Compound & Space group & System & Theory & Result \\
\hline
Li4Se3S & P3m1, trigonal & applied [0001]–[11-20] shear of +1.8% & MACE-MPA-0 (machine-learned potential) & energy relative to the unstrained cell 0.105 meV/atom; shear stress 0.097 GPa \\
PdPtSn2S8 & P-1, triclinic & +1.2% isotropic strain within the (100) plane & r2SCAN0 & calculated band gap 1.78 eV \\
CuAg & P-6m2, hexagonal & in the PdAg lattice & PBEsol & density of states within about 0.2 eV of the Fermi level 0.324 states/eV per atom; mean Fermi velocity 11.10 10⁵ m/s; Drude plasma energy (mean over directions) 8.497 eV; Drude plasma energy (in the basal plane) 8.612 eV; Drude plasma energy (along c) 8.261 eV; resistivity times mean free path, ρλ (mean over directions) 7.907 10⁻¹⁶ Ω m² \\
MgCd7SSe7 & P3m1 & - & r2SCAN & lowest optical phonon at the zone centre (negative if imaginary) 17.68 cm⁻¹ \\